DFT results

[HSE06 hybrid DFT] 3C-SiC (F-43m), point defect Co_i (remark: a lower state may be missing; less sure for a partly filled d or f shell; a charge may not be stable; this method missed its lab check): double donor level (2+/+) above Ev = 0.24 eV, double donor level (2+/+) below Ec = 1.99 eV
[DD-RSH-CAM] beta-Si3N4, point defect Pt_Si (remark: spin-orbit coupling matters here, and is left out; less sure for a partly filled d or f shell; a charge may not be stable; the carriers may be the host's own): double donor level (2+/+) above Ev = 0.28 eV, double donor level (2+/+) below Ec = 6.60 eV
[HISS] diamond-cubic Ge (Fd-3m), Pt on Ge's site, net spin 0 μB at charge 0 and 1 μB at charge -1 (remark: the spin is unsure; this method missed its lab check): acceptor level (0/-) above Ev = 0.57 eV, acceptor level (0/-) below Ec = 0.49 eV; vs experiment: Ge (Fd-3m): defect level above the valence band = 0.25 eV (for Pt, acceptor), defect level below the conduction band = 0.2 eV (for Pt, acceptor, substitutional, upper level, Hall effect)
[dielectric-dependent range-separated hybrid r2SCAN] Sb substitutional at the Mo site of freestanding single-layer 2H-MoTe2 (remark: the defect holds the carrier little better than the perfect sheet does; such values missed their lab check): double acceptor level (-/2-) above Ev = 1.86 eV, double acceptor level (-/2-) below Ec = 0.05 eV, (-1/-2) transition level referenced to vacuum = -3.54 eV
[r2SCAN with HSE06 band edges] rutile SnO2 (P42/mnm), vanadium atom occupying a tin lattice site (remark: less sure for a partly filled d or f shell; the host's gap may be too narrow; this method missed its lab check): donor level (+/0) above Ev = 1.68 eV, donor level (+/0) below Ec = 1.17 eV
[HSE06 hybrid DFT] N on O's site in amorphous In-Zn oxide (In:Zn = 5:1), mean over sites (remark: a learned potential made the glass; not checked against measurements, and a related check on crystals missed): transition level (+/-) above Ev = 1.77 eV
[DD-RSH-CAM] wurtzite AlN (P63mc), Be on Al's site (remark: this method missed its lab check): acceptor level (0/-) above Ev = 1.76 eV, acceptor level (0/-) below Ec = 4.64 eV
[HSE06 hybrid DFT] substrate-free 1L-SnO with one adsorbed O atom (remark: one charge is never the lowest in HSE06 (negative U); such values missed their lab check): acceptor level (0/-) above Ev = 2.86 eV, acceptor level (0/-) below Ec = 1.13 eV, (0/-1) transition level referenced to vacuum = -3.24 eV, double acceptor level (-/2-) above Ev = 2.33 eV, double acceptor level (-/2-) below Ec = 1.66 eV, (-1/-2) transition level referenced to vacuum = -3.77 eV